{"formula": "Li3GaAl2O6", "sg": "C2/m", "case": "Pb substituting for Al, 1 in 6", "xc": "LDA", "remark": "doubtful: the moment doesn't fit the electron count, so bands are partly filled on this k-mesh", "total magnetization of the cell [μ_B]": 0.804, "max. atomic spin moment m_s [μ_B]": 0.199}
{"formula": "Sc6InN7", "sg": "Immm", "case": "neutral Sc vacancy (site 1 of 3), 28-atom cell", "xc": "PBE", "total magnetization of the cell [μ_B]": 0.953, "max. atomic spin moment m_s [μ_B]": 0.117}
{"formula": "GeSi5N8", "sg": "R-3m, No. 166", "case": "carbon substituting for nitrogen (C_{N}) (next to 4 Si), 1/16 substitution", "xc": "PBE", "remark": "doubtful", "total magnetization of the cell [μ_B]": 0.359, "max. atomic spin moment m_s [μ_B]": 0.126}
{"formula": "stishovite (silica)", "case": "fluorine substituting for oxygen (F_{O}), 12.5% F-doped", "xc": "PBEsol", "remark": "doubtful: the moment doesn't fit the electron count, so bands are partly filled on this k-mesh", "total magnetization of the cell [μ_B]": 0.633, "max. atomic spin moment m_s [μ_B]": 0.108}
{"formula": "SiSn", "sg": "P3m1, No. 156", "case": "neutral tin-site vacancy (V_{Sn}) (site 1 of 3), 24 atoms per supercell", "xc": "PBEsol", "remark": "doubtful: the moment doesn't fit the electron count, so bands are partly filled on this k-mesh", "total magnetization of the cell [μ_B]": 0.520, "max. atomic spin moment m_s [μ_B]": 0.111}
{"formula": "InSc3N4", "sg": "Cmmm, No. 65", "case": "carbon substituting for nitrogen (C_{N}) (next to 1 In and 5 Sc), 6.25% C-doped", "xc": "HSEsol", "remark": "doubtful", "total magnetization of the cell [μ_B]": 0.248, "max. atomic spin moment m_s [μ_B]": 0.062}
{"formula": "W3MoS8", "sg": "Pmm2", "case": "Br substituting for S (site 2 of 4), 1 in 16", "xc": "PW91", "remark": "doubtful", "total magnetization of the cell [μ_B]": 0.000, "max. atomic spin moment m_s [μ_B]": 0.000}
{"formula": "willemite-II silicon nitride", "case": "neutral nitrogen-site vacancy (V_{N}), 28 atoms per supercell", "xc": "PBE+D2", "total magnetization of the cell [μ_B]": 1, "max. atomic spin moment m_s [μ_B]": 0.046}
{"formula": "hafnium titanate (HfTiO4)", "sg": "P21, No. 4", "case": "niobium substituting for titanium (Nb_{Ti}), 25% Nb-doped", "xc": "r2SCAN", "total magnetization of the cell [μ_B]": 1, "max. atomic spin moment m_s [μ_B]": 0.313}
{"formula": "AlGaBi2O6", "sg": "R3, No. 146", "case": "titanium substituting for bismuth (Ti_{Bi}) (site 1 of 2), 1/8 substitution", "xc": "r2SCAN", "total magnetization of the cell [μ_B]": 1, "max. atomic spin moment m_s [μ_B]": 0.707}
{"formula": "LuNaO2", "sg": "I41/amd, No. 141", "case": "lead substituting for sodium (Pb_{Na}), 1/8 substitution", "xc": "RPBE", "total magnetization of the cell [μ_B]": 1, "max. atomic spin moment m_s [μ_B]": 0.101}
{"formula": "NbTaLi2O6", "sg": "R-3, No. 148", "case": "molybdenum substituting for tantalum (Mo_{Ta}), 1/4 substitution", "xc": "PBE", "remark": "doubtful", "total magnetization of the cell [μ_B]": 0.333, "max. atomic spin moment m_s [μ_B]": 0.230}
{"formula": "tetragonal potassium hydrogen difluoride", "case": "oxygen substituting for fluorine (O_{F}), 1/16 substitution", "xc": "PBEsol", "total magnetization of the cell [μ_B]": 1, "max. atomic spin moment m_s [μ_B]": 0.368}
{"formula": "Ba4GeBr4", "sg": "P-43m, No. 215", "case": "sulfur substituting for bromine (S_{Br}) (site 2 of 2), 25% S-doped", "xc": "PBE", "total magnetization of the cell [μ_B]": 1, "max. atomic spin moment m_s [μ_B]": 0.278}
{"formula": "PbSi5C6", "sg": "P3m1, No. 156", "case": "neutral carbon-site vacancy (V_{C}) (site 3 of 6), 36 atoms per supercell", "xc": "WC", "remark": "doubtful", "total magnetization of the cell [μ_B]": 0.133, "max. atomic spin moment m_s [μ_B]": 0.010}
{"formula": "M'-YTaO4", "sg": "P2/c", "case": "neutral Ta interstitial, 24-atom cell", "xc": "r2SCAN", "total magnetization of the cell [μ_B]": 1, "max. atomic spin moment m_s [μ_B]": 0.338}
{"formula": "AlGa5N6", "sg": "P31m, No. 157", "case": "carbon substituting for nitrogen (C_{N}) (site 3 of 3), 5.56% C-doped", "xc": "PBEsol", "remark": "doubtful: the moment doesn't fit the electron count, so bands are partly filled on this k-mesh", "total magnetization of the cell [μ_B]": 0.793, "max. atomic spin moment m_s [μ_B]": 0.159}
{"formula": "GeSi2", "sg": "Imm2, No. 44", "case": "neutral silicon-site vacancy (V_{Si}) (next to 2 Ge and 2 Si), 30 atoms per supercell", "xc": "PBE", "remark": "doubtful: the moment doesn't fit the electron count, so bands are partly filled on this k-mesh", "total magnetization of the cell [μ_B]": 0.530, "max. atomic spin moment m_s [μ_B]": 0.105}
{"formula": "TiHfPb2O6", "sg": "Pmm2, No. 25", "case": "niobium substituting for titanium (Nb_{Ti}), 1/4 substitution", "xc": "r2SCAN+rVV10", "total magnetization of the cell [μ_B]": 1, "max. atomic spin moment m_s [μ_B]": 0.162}
{"formula": "vanadyl arsenate (VAsO5)", "sg": "Pmn21, No. 31", "case": "molybdenum substituting for arsenic (Mo_{As}), 1/4 substitution", "xc": "PBE+D3(BJ)", "total magnetization of the cell [μ_B]": 1.001, "max. atomic spin moment m_s [μ_B]": 0.578}
{"formula": "Si2P2S", "sg": "Cmc21", "case": "neutral P vacancy, 30-atom cell", "xc": "PBEsol", "total magnetization of the cell [μ_B]": 1, "max. atomic spin moment m_s [μ_B]": 0.170}
{"formula": "CaFe2Si4O12", "sg": "C2", "case": "F substituting for O (site 5 of 6), 1 in 24", "xc": "r2SCAN+rVV10", "remark": "not the ground state", "total magnetization of the cell [μ_B]": 19, "max. atomic spin moment m_s [μ_B]": 3.876}
{"formula": "Ga4Se3S", "sg": "P3m1, No. 156", "case": "germanium substituting for gallium (Ge_{Ga}) (site 1 of 4), 1/16 substitution", "xc": "PBE+D3(BJ)", "remark": "doubtful: the moment doesn't fit the electron count, so bands are partly filled on this k-mesh", "total magnetization of the cell [μ_B]": 0.556, "max. atomic spin moment m_s [μ_B]": 0.076}
{"formula": "MoWSSe3", "sg": "P3m1, No. 156", "case": "antimony substituting for molybdenum (Sb_{Mo}), 1/4 substitution", "xc": "vdW-DF-C09", "total magnetization of the cell [μ_B]": 0.991, "max. atomic spin moment m_s [μ_B]": 0.222}
{"formula": "Hf3ZrO8", "sg": "P-4m2, No. 115", "case": "niobium substituting for hafnium (Nb_{Hf}) (site 1 of 2), 1/6 substitution", "xc": "PW91", "remark": "doubtful: the moment doesn't fit the electron count, so bands are partly filled on this k-mesh", "total magnetization of the cell [μ_B]": 0.875, "max. atomic spin moment m_s [μ_B]": 0.638}
{"formula": "zinc blende indium antimonide", "sg": "F-43m, No. 216", "case": "germanium substituting for antimony (Ge_{Sb}), 1/16 substitution", "xc": "PBEsol+D3(BJ)", "remark": "doubtful", "total magnetization of the cell [μ_B]": 0.005, "max. atomic spin moment m_s [μ_B]": 0.001}
{"formula": "CrNaSe2", "sg": "R-3m, No. 166", "case": "cadmium substituting for sodium (Cd_{Na}), 1/7 substitution", "xc": "mBJ", "total magnetization of the cell [μ_B]": 22, "max. atomic spin moment m_s [μ_B]": 3.002}
{"formula": "Pt2KSe3", "sg": "R-3m, No. 166", "case": "neutral potassium-site vacancy (V_{K}), 24 atoms per supercell", "xc": "r2SCAN", "remark": "doubtful", "total magnetization of the cell [μ_B]": 0.335, "max. atomic spin moment m_s [μ_B]": 0.027}
{"formula": "MgCdZn4O6", "sg": "P3m1", "case": "Mn substituting for Zn (site 2 of 4), 25% Mn", "xc": "PBEsol", "remark": "doubtful: the moment doesn't fit the electron count, so bands are partly filled on this k-mesh", "total magnetization of the cell [μ_B]": 4.827, "max. atomic spin moment m_s [μ_B]": 4.264}
{"formula": "Ge9Si", "sg": "R3m", "case": "In substituting for Si, 1 in 4", "xc": "LDA", "remark": "doubtful", "total magnetization of the cell [μ_B]": 0.000, "max. atomic spin moment m_s [μ_B]": 0.000}
{"formula": "Ge3Br2I4", "sg": "P-3m1", "case": "neutral Ge vacancy (next to 6 Br), 36-atom cell", "xc": "rev-vdW-DF2", "remark": "doubtful: the moment doesn't fit the electron count, so bands are partly filled on this k-mesh", "total magnetization of the cell [μ_B]": 0.706, "max. atomic spin moment m_s [μ_B]": 0.055}
{"formula": "Na3Bi", "sg": "Fm-3m", "case": "Ge substituting for Bi, 1 in 8", "xc": "PBE+D3", "total magnetization of the cell [μ_B]": 1.073, "max. atomic spin moment m_s [μ_B]": 0.431}